First-principles data

compound, symmetry, case, functional, remark, result
chalcopyrite Ga0.5Al0.5As(1 1 0) slab, -, slab thickness = 14.0 Å, HSE, -, calculated band gap 1.44 eV
Ta3Ru4Al, R-3m, -, MACE-MPA-0 (machine-learned potential), -, VRH shear modulus G 63.20 GPa; E_Hill 175.0 GPa; elastic constant C11 365.8 GPa; elastic constant C12 206.6 GPa; elastic constant C13 189.4 GPa; elastic constant C33 375.0 GPa
Ta5Rh, P4/mmm, "(110) surface, 4.6 Å film", GGA-PBEsol, -, γ_surf 2.70 J/m²
Ni7Li3Cu2, No. 25, -, r²SCAN, -, ρ_calc 7.087 g/cm³; mean nearest-neighbor separation 2.420 angstrom; lattice constant a 2.452 angstrom; lattice parameter b 7.434 angstrom; lattice constant c 7.181 angstrom; average distance from Cu to its 12 nearest neighbors 2.507 angstrom
RhPtSi, No. 216, "Pt-site Ir, 1 out of 8", HISS, -, electronic density of states near the Fermi level (within about 0.4 eV) 0.261 states/eV per atom
V9Te2Se6, P1, -, BEEF-vdW, doubtful: it includes the strain energy of another functional's geometry, mixing energy relative to V9Se8 and V9Te8 in the P1 structure 21.96 meV per atom
WPt3, No. 59, -, r²SCAN, -, electronic density of states near the Fermi level (within about 0.2 eV) 0.581 states/eV per atom
AuSn2Sb(10-10) slab, No. 166, slab thickness = 7.3 Å, HSEsol, doubtful, electronic density of states near the Fermi level (within about 0.2 eV) 0.262 states/eV per atom